When an In atom (bonded to 6 O; 2.76 Å from the defect) at interstitial H (charge -1; as a hydroxyl; nearest metals Zn at 2.3 Å, Ga at 2.3 Å, In at 2.6 Å, In at 2.8 Å and In at 2.8 Å) in a-InGaZnO4 (low density, 4.75 g/cc) is calculated with HSE06 on r²SCAN geometries (remark: such values missed their lab check, which had only other elements; a learned potential made the glass; it may ionize in a larger cell; metals trap two of the electrons, and in HSE06 such forms are almost never as stable as charge +1; includes a lasting rearrangement of the glass), the QCC C_Q for In-115 is 260 MHz.